Simulation summary

HSE06 on r²SCAN geometries gives a Zn atom (bonded to 5 O; 3.13 Å from the defect) at interstitial H (charge -1; as H on metal; nearest metals In at 1.8 Å, Zn at 2.1 Å, Ga at 2.7 Å, Zn at 3.1 Å and Ga at 3.5 Å) in amorphous mixed oxide of indium, gallium and zinc in the atomic proportions 3:2:1 (remark: such values missed their lab check; a learned potential made the glass; usually not the lowest form at this charge) a ⁶⁷Zn quadrupolar coupling constant C_Q of 16.9 MHz.
hybrid DFT (HSE06) gives K_Al in ordered Ga0.5Al0.5Sb in P-4m2 (ordered alloy, chemical potentials referenced to the elemental phases) (remark: not checked against measurements) a defect formation energy at mid-gap of 2.79 eV, a stable charge state q at midgap E_F of -1 e, a defect formation energy ΔH_D,q (q = 0, E_F = E_V) of 3.01 eV, a defect formation energy ΔH_D,q (q = -1, E_F = E_V) of 3.33 eV and a defect formation energy ΔH_D,q (q = -2, E_F = E_V) of 3.91 eV.
hybrid DFT (HSE06) predicts that (La, V) co-doped monoclinic Hf0.5Zr0.5O2 (P21/c) with 9.38% La and 9.38% V on the cation sites (fully relaxed, single Hf13Zr13La3V3O64 SQS) (remark: not checked against measurements) has a calculated energy band gap (counting any defect levels) of 3.76 eV.
r²SCAN+rVV10 gives the reaction SiCl3* + H* → SiCl2* + HCl(g) (elimination from an adsorbed fragment; the group's Cl leaves with the other site's H) at two bonded surface atoms (Ge-SiCl3 and Ge-H) on hydrogen-passivated germanium (110) surface outside the reaction site (1.36 nm² slab cell) a zero-point energy difference between transition state and initial state of -0.09 eV.
ωB97M-V//ωB97X-D3(BJ) predicts that the post-reaction complex of the ligand exchange SiH2Br2 + AlH3 → SiH3Br + AlH2Br in the gas phase (spin singlet) (remark: not checked against measurements) has an enthalpy relative to the separated reactants at 298 K of -111.6 kJ mol⁻¹.
rev-vdW-DF2 predicts that the elementary reaction TiF4(ads) + SiH3(ads) → TiF3(ads) + SiH3F(ads) on the Si/Ti-terminated (131) surface of C54-TiSi2 in the a < b < c setting has a transition-state Ti–F bond length for the bond being broken of 3.41 Å, a fluorine-silicon distance in the activated complex (bond being formed) of 2.32 Å, a magnitude of the imaginary vibrational wavenumber at the saddle point, slab kept rigid of 88 cm-1, a net Bader charge on the adsorbate in the activated complex of -0.80 e and a change in forward activation energy on including zero-point energy of 0.04 eV.
r²SCAN+rVV10 predicts that the 8-formula-unit BaTiO3 perovskite supercell with 2 Ca substituted for Ba and 2 Hf for Ti (single SQS, zero stress, space group Cm) (remark: not checked against measurements) has an ECoN(Ba) of 11.8, a maximum displacement d_max of Ba from its ideal site of 0.13 Å, an average distance from Ti to its bonded neighbors of 1.928 Å, a shortest Ti–ligand distance of 1.812 Å, an ECoN(Ti) of 4.9 and a maximum displacement d_max of Ti from its ideal site of 0.24 Å.
ωB97M-V/C-PCM//B3LYP-D4 gives the aqueous oxidation of the Si-H bond of SiH2(GeH3)-H (a cluster model of SiGe) by H2O2 with HCl (3 further explicit waters, etchant at 1 mol/L, its parts already together, one-step oxidation) (remark: this method missed its lab check; the change with temperature is unreliable; probably too high, as this functional overestimates saddles with a long O-O bond) a log10 of the per-bond transition state theory rate in s⁻¹ at 80 °C with 1 M preformed etchant complex of -9.6.
r²SCAN on HSE06 geometries predicts that Co_Zr in monoclinic zirconium(IV) oxide (charge -1, spin 2, about C1 symmetry, nucleus: O with 1 Co at 2.11 Å and 3 Zr at 2.15 to 2.27 Å, 2.11 Å from the atom with the most spin) has a ¹⁷O C_Q of -1.66 MHz and a Voronoi atomic spin population ρ of 0.113 electrons.
r²SCAN ΔSCF predicts that the (Al_Y–Zr_Y) defect complex in cubic yttrium sesquioxide (charge -1, on the Y site with 6 O at 2.25 to 2.33 Å, atom: Al with 3 O at 1.82 to 1.86 Å and 2 Y at 2.98 to 2.99 Å, part of the defect) (remark: such values missed their lab check, which had only other elements) has a ΔE_B(Al 2p) relative to Al_Y (q = 0) of -1.62 eV, an initial-state component of the Al 2p XPS chemical shift, referenced to aluminum substituting for yttrium in the 0 charge state of -1.08 eV and a final-state contribution to the Al 2p core-level shift relative to Al on the Y site in charge state 0 of -0.54 eV.
DFT (r2SCAN) gives an O atom (bonded to 1 Ga and 2 Zn; to 1 In, 1 Ga and 2 Zn without the defect; 3.37 Å from the defect) at an O vacancy (charge 0; the missing O was bonded to 3 In and 1 Zn; nearest metals In at 1.7 Å, Zn at 1.8 Å, In at 2.1 Å, In at 2.6 Å and Zn at 3.5 Å) in amorphous mixed oxide of indium, gallium and zinc in the atomic proportions 2:1:2 (remark: such values missed their lab check; a learned potential made the glass) a ¹⁷O C_Q of 2.62 MHz and an electric field gradient asymmetry parameter of 0.86.
r²SCAN+rVV10 predicts that single Zr atom on freestanding 1T-TiS2 monolayer with one S vacancy in the top S layer (TS for passing through the sheet) has an out-of-plane position relative to the sheet centre plane of -0.51 Å, a Bader effective charge of Zr, positive for electron loss of 1.86 e, a Hirshfeld atomic spin moment, Zr of 0.01 Bohr magnetons, a total spin magnetic moment of 2 Bohr magnetons, a nearest-neighbour Zr–S distance of 2.31 Å and a nearest-neighbour Zr–Ti distance of 2.94 Å.
r²SCAN ΔSCF on r²SCAN+rVV10 geometries gives a C atom (bonded to 3 H and N; C-N 1.48 Å) of intact adsorbed Hf(NEtMe)4 on α-cristobalite SiO2(101) with 4.9 F per nm² (coverage 0.61 per nm²) (remark: its lab check passed, but had no case like this) a C 1s binding energy (referenced to the vacuum level of the adsorbate-free surface, calibrated to one measured line) of 291.60 eV.
DFT (r2SCAN) gives an In atom (bonded to 6 O at 2.13 to 2.36 Å) in amorphous In-Ga-Zn oxide (In:Ga:Zn = 10:1:1) (defect-free, quenched sample 5) (remark: such values missed their lab check, which had only other elements; a learned potential made the glass) a nuclear quadrupole interaction constant C_Q(¹¹⁵In) of -135 MHz and an electric field gradient asymmetry parameter of 0.36.
transition-state theory with Eckart tunneling on r²SCAN-D4//ωB97X-D3(BJ) gives the gas-phase abstraction MoHCp(CO)3 + Cl → MoCp(CO)3 + HCl (remark: not checked against measurements; in ωB97M-V at 300 °C it's limited by collisions, so only an upper bound; overstated, as the saddle lies below the reactants) a log10 k_HPL at 100 °C (k in cm³/molecule/s) of -9.4, a log10 k_HPL at 200 °C (k in cm³/molecule/s) of -9.4, a log10 k_HPL at 300 °C (k in cm³/molecule/s) of -9.3 and a log10 k_HPL at 400 °C (k in cm³/molecule/s) of -9.3.
rev-vdW-DF2 predicts that free-standing hexagonal BN monolayer with one N atom replaced by Hf (remark: its spin or shape changed in this method; such values missed their lab check) has a charge-state transition level (2+/+) referenced to the VBM of -1.74 eV and a (+2/+1) charge transition level relative to the vacuum level of -7.71 eV.
rev-vdW-DF2 gives H2O* → OH* + H* on Mo(110) precovered with 6.2 I/nm² (simulation cell of 1.12 nm² in the surface plane) (remark: not checked against measurements) a reaction energy for separately adsorbed reactants and products of -1.11 eV.
harmonic transition-state theory on r²SCAN+rVV10//rev-vdW-DF2 predicts that the reaction MoH2(cyclo[CCHCHCHCH])(Cp)* → MoH2(Cp)* + cyclo[CCHCHCHCH]* on Si-terminated Mo5Si3(110) (remark: the same calculation in rev-vdW-DF2 missed its lab check on barriers) has a log10 k_fwd (s⁻¹) at 200 °C of 8.9, a log10 k_fwd (s⁻¹) at 300 °C of 9.7, a log10 k_fwd (s⁻¹) at 400 °C of 10.2 and a log₁₀(k_−1/s⁻¹), reverse step, per site with θ = 1 for each reacting adsorbate, T = 300 °C of -0.3.
DFT (r2SCAN) predicts that vacancy-mediated migration of Ni in AlSc in Pm-3m (Sc-site substitutional–vacancy pair, vacancy also on the Sc site) (remark: this method missed its lab check; the whole cell distorts, so it may depend on the cell's size; may not be converged with the cell's size; an upper bound) has an extrinsic diffusion activation energy (fixed vacancy concentration) of 1.73 eV.
HSE06 on r²SCAN geometries gives an In atom (bonded to 5 O; 3.35 Å from the defect) at an O vacancy with one H 2.4 Å away (charge -1; as H on metal; the missing O was bonded to 1 In and 2 Zn; the metals nearest to the vacant site are Zn at 1.5 Å, Zn at 1.6 Å, In at 2.4 Å, Zn at 2.8 Å and Zn at 2.9 Å) in amorphous mixed oxide of indium, gallium and zinc in the atomic proportions 5:1:6 (remark: such values missed their lab check, which had only other elements; a learned potential made the glass; it may ionize in a larger cell; metals trap two of the electrons, and in HSE06 such forms are almost never as stable as charge +1) a nuclear quadrupole interaction constant C_Q(¹¹⁵In) of -98 MHz.
ωB97X-D3(BJ) predicts that the transition state of the gas-phase ligand exchange SnH3Cl + SiH4 → SnH4 + SiH3Cl (singlet path) has a length of the breaking Sn–Cl bond of 2.73 Å, an order of the breaking tin-chlorine bond from Mayer analysis of 0.40, a length of the breaking Si–H bond of 1.63 Å, an order of the breaking silicon-hydrogen bond from Mayer analysis of 0.52, a bond-forming Sn···H distance of 1.87 Å and a Mayer bond order of the forming Sn-H bond of 0.40.
r²SCAN+rVV10 on r²SCAN geometries gives Ni interstitial in hydrogenated amorphous silicon carbonitride (a-SiCN:H, 21 at.% H) (mean of per-cell minimum-energy sites) (remark: not checked against measurements; the glass is a bond-switching model; the guest binds to a flaw of the glass in some cells; charge or spin leaves the guest in some cells; inside a band) a charge-state transition level (3+/2+) referenced to the VBM of -0.29 eV.
HSE06 ΔSCF on r²SCAN+rVV10 geometries predicts that a surface O atom (bonded to 2 Hf, and to Ti of the adsorbate; level with the adsorbate-free surface's top heavy atom; one of 2 alike) beside the adsorbed product of the step TiCl3* → TiCl2* + Cl* (earlier: TiCl4 dissociates at its bond to Cl) on bare monoclinic HfO2(-111) (coverage 0.76 per nm²) (remark: its lab check passed, but had no case like this; the product may have lower forms) has an O 1s binding energy (referenced to the vacuum level of the adsorbate-free surface, calibrated to one measured line) of 536.23 eV and an O 1s core-level shift with respect to the substrate line of 0.75 eV.
DFT-PBEsol predicts that 1L SiGeSeTe (SnS-type, top Si/Te, bottom Ge/Se) (uniform polarization reversal at fixed lattice) (remark: not checked against measurements) has a ferroelectric switching barrier of 20.15 meV per 4-atom cell.
ωB97M-V//ωB97X-D3(BJ) gives gaseous Co(acac)(CO) (name: (acetylacetonato)(carbonyl)cobalt) (remark: the singlet is spin-contaminated, so the true gap is probably about twice this) an E(singlet) − E(triplet) of 0.49 eV.
ωB97X-D3(BJ) gives the reactant complex of the gas-phase abstraction Ta(CH3O)5 + O → Ta(CH3O)4(HCHO) + OH (triplet) an entropy relative to the separated reactants at 298 K and 1 bar of -111.2 J/(mol K), a Ta–O bond length (additional bond between the reactants) of 2.07 Å, a Mayer bond index of the additional Ta–O bond joining the two reactants of 0.71, a r(O–O) for the extra bond between the two reactant fragments of 2.17 Å, a MBO of the additional inter-reactant O–O bond of 0.32 and an overall charge on the first reactant's atoms by Hirshfeld (stockholder) partitioning of 0.14 e.
DFT (r2SCAN) predicts that Hf-site Nb in O-enriched Mo(110)/m-HfO2(010)/Mo(110) (+5.6 O/nm²) (in m-HfO2, 10.5 Å from the outermost atomic plane of the electrode at interface 2, coordinated by 7 O, 9.4×10¹³ cm⁻²) (remark: one site in one model; a level is partly filled, so the charge isn't a whole one) has a number of electrons transferred from the defect to the electrode (Bader) of 0.04 and an atoms-in-molecules (AIM) net charge on the niobium atom of 2.55 e.
PBEsol on HSE06 geometries predicts that Tc_Sn in cassiterite (tin(IV) oxide) (charge +1, spin 1, about C2h symmetry, nucleus: Tc with 6 O at 1.94 to 1.99 Å, part of the defect and with the most spin) (remark: transition-metal guests' couplings missed their lab check; the orbital term is left out, and may be large) has an A_iso(⁹⁹Tc) of -182 MHz and a ⁹⁹Tc dipolar hyperfine constant b (A∥ = a + 2b) of 54.4 MHz.
DFT (r2SCAN) gives solute Ag atoms in hafnium(IV) carbide (HfC) in Fm-3m (chemical-potential range limited by precipitation of the pure elements or by vacancies forming spontaneously, without other compounds as competing phases) (remark: this method missed its lab check) a Q (V_C mechanism, equilibrium, Hf-rich, from the most stable site) of 3.77 eV and an equilibrium activation energy Q for diffusion via C vacancies in the C-rich limit, measured from its lowest-energy site of 5.21 eV.
ωB97M-V/SMD//B3LYP-D4 gives the third transition state in the aqueous cleavage of the Si-N bond of Si(OH)3-NHSi(NH2)3 (a cluster model of silicon nitride) by F⁻ (3 further explicit waters, etchant at 1 mol/L, associative path; at this point: Si-N breaks) a WBI of the Si–N bond to the leaving group of 0.22, an IAO charge on the central Si atom of 1.87 e and an IAO atomic charge on the departing N atom of -0.98 e.
PW6B95-D3(BJ)//ωB97X-D3(BJ) predicts that the reactant complex of the gas-phase abstraction Mo((CH3)3CN)2Cl2 + OH → Mo(CH3C(CH2)(CH3)N)((CH3)3CN)Cl2 + H2O (spin-1/2 state) (remark: not checked against measurements) has an enthalpy relative to the separated reactants at 298 K of -126.6 kJ mol⁻¹.
hybrid DFT (HSE06) gives C_Al in wurtzite aluminium nitride in P6_3mc (overall spin moment 1 μB when the defect charge is -2, 0 μB when it is -3, metastable arrangement when it is -3) (remark: it has rearranged away from the named sites; one charge is never the lowest (negative U); such values missed their lab check) a Franck–Condon relaxation energy in charge state -2 after a vertical transition from charge state -3 of 1.35 eV and a Franck–Condon relaxation energy in charge state -3 after a vertical transition from charge state -2 of 1.82 eV.